Simulation summary

Formula; Symmetry; Functional; Debye temperature from elastic constants [K]
NaAgGa2Se4; No. 82; MACE-MPA-0 (machine-learned potential); 175.9